Calculated properties

With r²SCAN on HSE06 geometries, we obtain for Ga on Al's site next to a vacancy of Al in α-Al2O3 [R-3c] (charge -2, spin 1/2, about C1 symmetry, nucleus: Al with 6 O at 1.83 to 2.00 Å, 2.0 Å from the atom with the most spin) (remark: the isotropic part lacks core polarization) an isotropic ²⁷Al hyperfine coupling a of -11.5 MHz and an axial ²⁷Al hyperfine coupling b (A∥ = a + 2b) of 0.71 MHz.
Calculations on Hf on Al's site next to Mg on Al's site in wurtzite AlN [P63mc] (charge -1, spin 1/2, about Cs symmetry, nucleus: Al with 4 N at 1.87 to 1.90 Å, 5.27 Å from the atom with the most spin) with PBEsol on HSE06 geometries (remark: rough, as it's sensitive to the k-mesh; the isotropic part lacks core polarization) yield an isotropic ²⁷Al hyperfine coupling a of 26.2 MHz and an axial ²⁷Al hyperfine coupling b (A∥ = a + 2b) of 0.83 MHz.